DFT results

Ir₂ZrHfCa (#119) / MS2 (remark: doubtful: it includes the strain energy of another functional's geometry) / energy of mixing from CaHf2Ir2 and CaZr2Ir2 in the I4/mmm structure: 2.184 meV/atom